Computed values

crystal	space group	method	real part of the relative permittivity at 633 nm	imaginary part of the dielectric function at 633 nm
La2Rh5B4	Fmmm	DFT (r2SCAN)	3.3	21